First-principles data

At the r2SCAN meta-GGA level, the (211) surface of Zr4CoCu (I422, No. 97) shows a surface energy of 1.74 J/m².